When the O vacancy next to O-site C in ferroelectric orthorhombic hafnium oxide (charge +3, spin 1/2, on the O site with 3 Hf at a mean 2.10 Å and the O site with 4 Hf at a mean 2.18 Å, about C1 symmetry, nucleus: Hf with 6 O at 2.03 to 2.22 Å and 1 C at 2.32 Å, 2.32 Å from the atom with the most spin) is calculated with HSE06 hybrid DFT (remark: the electron may be partly the host's own), the spin density integrated over the atom's Voronoi cell is 0.017 electrons, the site-projected net spin of p character (PAW sphere) is 0.001 electrons and the integrated d spin density inside the atomic PAW sphere is 0.015 electrons.

When Be on Si's site next to interstitial H in 4H-SiC (P63mc) (4H polytype, charge 0, spin 1/2, on the quasi-cubic site of Si, about C1 symmetry, nucleus: Si with 4 C at 1.87 to 1.92 Å, 1.87 Å from the atom with the most spin) is calculated with r2SCAN on HSE06 geometries, the spin density integrated over the atom's Voronoi cell is 0.002 electrons.

We ran PBEsol on HSE06 geometries on Al on Y's site next to Al on Y's site in cubic Y2O3 (Ia-3) (charge +1, spin 1/2, on the Y site with 6 O at a mean 2.28 Å and the Y site with 6 O at a mean 2.28 Å, about C1 symmetry, nucleus: Y with 6 O at 2.21 to 2.50 Å, 2.5 Å from the atom with the most spin, mean of 2 alike) (remark: a lower, rearranged state exists) and found that its spin density integrated over the atom's Voronoi cell is -0.005 electrons.

We ran r2SCAN on HSE06 geometries on Ga-site Rh in IGZO (InGaZnO4) (P2/m) (Ga and Zn ordered in rows, charge -1, spin 1/2, about Cs symmetry, nucleus: Zn with 4 O at 1.95 to 1.99 Å, 3.14 Å from the atom with the most spin, mean of 2 alike) and found that its spin density integrated over the atom's Voronoi cell is 0.014 electrons.

When Bi on Si's site next to S on Si's site in diamond cubic Si (Fd-3m) (charge 0, spin 1/2, about Cs symmetry, nucleus: Bi with 3 Si at 2.62 Å, part of the defect, 3.82 Å from the atom with the most spin) is calculated with r2SCAN on HSE06 geometries (remark: probably depends on the cell's size), the spin density integrated over the atom's Voronoi cell is 0.006 electrons.

We ran r2SCAN on HSE06 geometries on Ni on Si's site in Si2N2O (Cmc21) (charge +1, spin 5/2, about C1 symmetry, nucleus: Si with 1 O at 1.61 Å and 3 N at 1.71 to 1.75 Å, 3.04 Å from the atom with the most spin, mean of 2 alike) and found that its spin density integrated over the atom's Voronoi cell is 0.004 electrons.

When La-site Zn in hexagonal lanthanum oxide (P-3m1) (charge +1, spin 1, about Cs symmetry, nucleus: La with 7 O at 2.34 to 2.80 Å, 2.76 Å from the atom with the most spin, mean of 2 alike) is calculated with HSE06 hybrid DFT (remark: a lower, rearranged state exists), the spin density integrated over the atom's Voronoi cell is -0.004 electrons and the integrated d spin density inside the atomic PAW sphere is -0.003 electrons.

When Hf-site Cu in zircon-type hafnium silicate (charge +1, spin 2, about C1 symmetry, nucleus: Si with 4 O at 1.60 to 1.71 Å, 4.11 Å from the atom with the most spin) is calculated with r2SCAN on HSE06 geometries (remark: a lower, rearranged state exists), the spin density integrated over the atom's Voronoi cell is -0.012 electrons.